Simulation summary

one V atom on a free-standing pristine SnS2 monolayer with the octahedral 1T structure | HSE06+rVV10 on r²SCAN+rVV10 geometries (remark: the same calculation in r2SCAN+rVV10 missed its lab check; may not be converged; a lower state that displaces an atom of the sheet isn't counted) | E_bind at the most favourable binding site, free-atom reference, positive when bound 4.05 eV
Al in Fm-3m, Cu-F pair (Cu on Al's site and F off-centre on a vacant Al site), 108-site supercell, pair separation 3.34 Å, lattice-site separation 2.82 Å, 1 common host neighbor, F coordinated by 3 Al | RPBE on rescaled r²SCAN geometries (remark: the same calculation in r2SCAN missed its lab check on indium's pairs in Cu and Ag; may include binding to the vacancy beside F; may not be converged with the k-mesh) | E_b (positive if bound) 0.027 eV
Ru in P6_3/mmc, N-P pair (interstitial N and P on Ru's site), 96-site supercell, pair separation 3.50 Å, 1 common host neighbor, N coordinated by 6 Ru | DFT-r2SCAN (remark: not checked against measurements; the interaction reaches far, so further shells and periodic images may matter) | E_b (positive if bound) 0.130 eV
Mo in Im-3m, W-C pair (W on Mo's site and interstitial C), supercell, N_sites = 108 | RPBE on rescaled r²SCAN geometries (remark: not checked against measurements) | binding energy of the lowest-energy configuration found (positive = attractive) 0.013 eV
NiSi in Pnma, Ga-O pair (Ga on Si's site and O off-centre on a vacant Ni site), MnP prototype, 96-site cell, pair distance d = 4.47 Å vs 3.75 Å between their ideal sites, no host neighbors in common, O 3-fold coordinated by Si | DFT-r2SCAN (remark: not checked against measurements; may include binding to the vacancy beside O) | E_b (positive if bound) 0.021 eV
Rh in Fm-3m, Ti-N pair (Ti on Rh's site and interstitial N), 108-site supercell, pair separation 4.26 Å, 1 common host neighbor, N coordinated by 6 Rh | PBEsol on rescaled r²SCAN geometries (remark: not checked against measurements; the interaction reaches far, so further shells and periodic images may matter) | E_b (positive if bound) 0.087 eV
Cs adatom on a free-standing 1T-HfSe2 monolayer containing a single top-layer Se vacancy | RPBE on r²SCAN+rVV10 geometries (remark: the same calculation in r2SCAN+rVV10 missed its lab check) | E_bind at the most favourable binding site, free-atom reference, positive when bound 2.08 eV | lowest-energy-site energy with respect to an adatom on the pristine monolayer 0.24 eV
Cu in Fm-3m, Mg-Mg pair (Mg on Cu's site), 108-site cell, d_pair = 2.71 Å, site-to-site distance 2.53 Å, 4 host neighbors in common | DFT-r2SCAN (remark: this method missed its lab check on indium's pairs in Cu and Ag) | E_b (positive if bound) -0.150 eV
Ir in Fm-3m, Mn-N pair (Mn on Ir's site and interstitial N), separated by 3.22 Å, 2 host atoms adjacent to both, 4 Ir around N, 108-site supercell | PBEsol on rescaled r²SCAN geometries (remark: not checked against measurements) | E_b (positive if bound) 0.001 eV
one V atom on free-standing monolayer 1H-MoTe2 with one Te vacancy in the upper face | HSE06+rVV10 on r²SCAN+rVV10 geometries (remark: the same calculation in r2SCAN+rVV10 missed its lab check) | E_bind at the most favourable binding site, free-atom reference, positive when bound 4.40 eV | lowest-energy-site energy with respect to an adatom on the pristine monolayer -2.75 eV
single Zn atom on free-standing monolayer 1H-MoTe2 with one Te of the top layer substituted by O | rev-vdW-DF2 on r²SCAN+rVV10 geometries (remark: the same calculation in r2SCAN+rVV10 missed its lab check) | E_bind at the most favourable binding site, free-atom reference, positive when bound 0.38 eV | transition-state energy for penetration relative to the free atom 2.36 eV | lowest-energy-site energy with respect to an adatom on the pristine monolayer -0.24 eV | relative energy of the pass-through transition state (zero: adatom on pristine sheet) 2.50 eV
AlRu in Pm-3m, C-N pair (interstitial C and interstitial N), CsCl type structure, 108-site supercell, 2.38 Å apart, sharing 1 host neighbour, C beside 2 Al and 4 Ru, N beside 2 Al and 2 Ru | DFT-r2SCAN (remark: not checked against measurements) | E_b (positive if bound) -0.884 eV